DFT results

Compound, Space group, System, observed, Functional, Remark, Result
TaRhP, P31m, -, -, r2SCAN+SOC, "doubtful: the average over energy may be far from the value at the Fermi level itself, and can even change the other way", DOS within ~0.4 eV of E_F 0.482 states/eV per atom
Fr2HgF2Cl2, I4/mmm, "(100) slab, 9.9 Å film", -, HSE06, -, theoretical bandgap 3.96 eV
ZrNbSe2Te2, P2/m, "Sb_Te center, 1 in 8", -, MACE-MPA-0 (machine-learned potential), doubtful: it includes the strain energy of another functional's geometry, substitutional energy 1.08 eV
Mn15RuN16, Im-3m, -, -, r2SCAN, not the ground state, DOS within ~0.4 eV of E_F 0.395 states/eV per atom; spin polarization ratio near the Fermi energy 46.29 %; maximum site-projected spin moment 3.546 μ_B
Y5Te, -, "film with its surfaces parallel to the (110) planes, about 13 Å thick", -, HSE06, -, work function 2.82 eV
YFePdSi2, I-4m2, "(100) slab, 11.8 Å film", -, r2SCAN, doubtful, work function 4.16 eV
Ti2Se3, R-3c, "(10-11) slab, 5.2 Å film", -, HSE06, -, theoretical direct band gap 0.780 eV
La6RuSn2, P-62m, "(10-10) surface, 14.5 Å film", -, HSE06, -, theoretical bandgap 0.00 eV
CrB-type yttrium monosilicide, -, -, formation enthalpy -135 kJ/mol (298 K), MACE-MPA-0 (machine-learned potential), -, formation energy per atom -0.85 eV atom⁻¹
Ru2CoAgAl4, R-3m, "Vac_Al^0 center (14-fold site), 32-atom cell, from the pure elements", -, r2SCAN, -, energy of formation 2.74 eV
NpRu2Si2, I4/mmm, "(100) slab, 4.1 Å film", -, PBEsol, -, DOS within ~0.2 eV of E_F 2.172 states/eV per atom; spin polarization ratio near the Fermi energy 72.17 %
ScHfAg4, P4/mmm, -, -, r2SCAN+SOC, doubtful: it includes the strain energy of another functional's geometry, formation energy per atom -0.16 eV atom⁻¹
Ba3ZrRu2O9, P63/mmc, "Sn_Ru center, 1 in 4", -, r2SCAN, -, DOS within ~0.4 eV of E_F 0.436 states/eV per atom
SrRhNiGa2, I-4m2, "Pt substituting for Rh, 1 in 5", -, HSE06, -, DOS within ~0.4 eV of E_F 0.332 states/eV per atom
NbWMoSe6, Cm, "2D slab, 1 layer", -, rVV10, -, DOS within ~0.2 eV of E_F 0.546 states/eV per atom
ScHfN2, R-3m, "Hf_Sc^0 center, 28-atom cell", -, OFR2, doubtful, DOS within ~0.4 eV of E_F 0.221 states/eV per atom
V6WMo, Amm2, -, -, OFR2, -, DOS within ~0.4 eV of E_F 1.292 states/eV per atom
Fe5Co6Al, Immm, -, -, HSEsol, -, DOS within ~0.4 eV of E_F 0.119 states/eV per atom; spin polarization ratio near the Fermi energy 91.53 %; maximum site-projected spin moment 3.244 μ_B
In2Ga2NSb3, C2, "S substituting for N, 1 in 4", -, PBEsol, -, DOS within ~0.4 eV of E_F 0.128 states/eV per atom
ScSi2NbO8, I-4, "Bi_Si center (site 2 of 2), 1 in 4", -, rev-vdW-DF2, "doubtful: the moment doesn't fit the electron count, so bands are partly filled on this k-mesh", net spin magnetic moment per cell 0.587 μ_B; maximum site-projected spin moment 0.101 μ_B
CrCuAl2, P4/mmm, "Mn substituting for Cr, 1 in 8", -, r2SCAN+rVV10, -, DOS within ~0.4 eV of E_F 0.447 states/eV per atom; spin polarization ratio near the Fermi energy 11.28 %; maximum site-projected spin moment 3.145 μ_B
WIrRh2, Amm2, -, -, TM, -, DOS within ~0.4 eV of E_F 0.672 states/eV per atom
calcium monoaluminate (CaAl2O4), P21/m, "Re_Al center (site 1 of 2), 1 in 8", -, r2SCAN+rVV10, -, substitutional energy 7.26 eV
PbCd5Se6, R3, "Vac_Se^0 center (site 3 of 4), 24-atom cell, from the pure elements", -, HSE06, -, energy of formation 2.69 eV
CsBiSTe, R3m, "(11-20) surface, 8.7 Å film", -, LDA, doubtful: it includes the strain energy of another functional's geometry, specific surface energy 0.36 J/m²
geikielite (MgTiO3), R-3, "Ir substituting for Mg, 1 in 8", -, HLE16, -, net spin magnetic moment per cell 1 μ_B; maximum site-projected spin moment 0.270 μ_B
Nb3WCN3, P3m1, "(11-20) surface, 7.3 Å film", -, r2SCAN+D3(BJ)-ATM, -, work function 4.23 eV
Li4SSe, P4/mmm, "(101) surface, 6.7 Å film", -, HSE06, -, theoretical bandgap 4.10 eV
SbAsO3, P21/c, "2D slab, 1 layer", -, LDA, doubtful: it includes the strain energy of another functional's geometry, formation energy per atom -1.50 eV atom⁻¹
B2 TiRu, -, "La_Ti center, 6.25% La", -, r2SCAN, -, DOS within ~0.4 eV of E_F 0.341 states/eV per atom
wolframite-type magnesium molybdate, -, "Zr_Mo center, 12.5% Zr", -, HSE06, -, a 4.703 angstrom; b-axis length 5.720 angstrom; unit-cell parameter c 4.928 angstrom; average of the 4 shortest interatomic distances from the doping site 2.026 angstrom; volume change per atom 1.807 %
BaVAs2O8, C2/m, -, -, PBEsol, -, formation energy per atom -1.94 eV atom⁻¹